compound; system; functional; remark; result
pristine (001) facet of C54-type TiSi2; P atom (bonded to 3 H, and to Ti of the surface) of intact adsorbed PH3, coverage 0.64 per nm²; r2SCAN ΔSCF on r2SCAN+rVV10 geometries; "its lab check passed, but had no case like this; the thin slab distorts; the surface is metastable, as it has a lower form; at best metastable, as a reacted form is lower"; core-level P 2p3/2 binding energy (from the Fermi level, calibrated to one measured line) 131.12 eV
pristine RuAl (110) facet; P atom (bonded to 3 Cl, and to Ru of the surface) of intact adsorbed PCl3, coverage 1.00 per nm²; PBEsol ΔSCF on r2SCAN+rVV10 geometries; "its lab check passed, but had no case like this; at best metastable, as a reacted form is lower"; core-level P 2p3/2 binding energy (from the Fermi level, calibrated to one measured line) 131.50 eV
clean NiSi(010) (Pnma setting, b the shortest axis); "P atom (in Cl2P; bonded to 2 Cl, and to 2 Si of the surface) of reacted PCl3 (split into Cl2P (on Ni and Si) and Cl (on Si)), coverage 0.89 per nm²"; RPBE ΔSCF on r2SCAN+rVV10 geometries; "its lab check passed, but had no case like this; the thin slab distorts; the surface is metastable, as it has a lower form; other products may be lower"; core-level P 2p3/2 binding energy (from the Fermi level, calibrated to one measured line) 131.10 eV
O(2×2)/Ru(0001) surface with hcp-site O at 1/4 ML coverage; P atom (bonded to 3 H, and to Ru of the surface) of intact adsorbed PH3, coverage 0.99 per nm²; RPBE ΔSCF on r2SCAN+rVV10 geometries; "its lab check passed, but had no case like this; at best metastable, as a reacted form is lower"; core-level P 2p3/2 binding energy (from the Fermi level, calibrated to one measured line) 130.52 eV
GaP grown pseudomorphically on Si(001); mean line of the regular P atoms inside the GaP in a stack; PBEsol ΔSCF on HSE06 geometries; one small model of the interface; core-level P 2p3/2 binding energy (from the valence band maximum of Si, calibrated to one measured line) 129.06 eV
pristine NiAl (110) facet; P atom (bonded to 2 Ni and 2 Al of the surface) of reacted PCl3 (split into P (on Al and Ni) and 3 × Cl (on Al and Ni)), coverage 1.08 per nm²; r2SCAN ΔSCF on r2SCAN+rVV10 geometries; "its lab check passed, but had no case like this; other products may be lower"; core-level P 2p3/2 binding energy (from the Fermi level, calibrated to one measured line) 127.85 eV
clean (110) surface of molybdenum; P atom (bonded to 3 H, and to Mo of the surface) of intact adsorbed PH3, coverage 0.89 per nm²; RPBE ΔSCF on r2SCAN+rVV10 geometries; "its lab check passed, but had no case like this; at best metastable, as a reacted form is lower"; core-level P 2p3/2 binding energy (from the Fermi level, calibrated to one measured line) 129.58 eV
gaseous butylphosphonic acid (BuPO3H2); P atom (bonded to 3 O and C), isolated molecule; PBEsol ΔSCF on r2SCAN+rVV10 geometries; -; "core-level P 2p3/2 binding energy (from the vacuum level, calibrated to one measured line) 139.03 eV; core-level P 2p3/2 binding-energy shift (relative to P bonded to 3 H in gaseous PH3) 1.99 eV"